transition-state theory on rev-vdW-DF2//r2SCAN+rVV10 run on model of the native oxide film on cobalt, wurtzite CoO(0001) with bridging OH at a surface density of 5.7 nm⁻², reaction [C4H9S]* + Ru(tmm)(CO)3 → [C4H9S]Ru(tmm)(CO)2* + CO (Ru(tmm)(CO)3 = tricarbonyl(trimethylenemethane)ruthenium) at a full inhibitor layer of butanethiol (bound by BuSH + OH* → C4H9S* + H2O; 5.7 per nm²), less one molecule per cell,, 1.40 nm² slab cell, gas phase at 10 Pa (remark: not checked against measurements; from a constrained structure, not a true saddle; this method nearly closes the oxide's gap; with estimated vibrations) finished: common logarithm of the forward reaction rate coefficient (per second, from the adsorbed state) at 250 °C = -30.0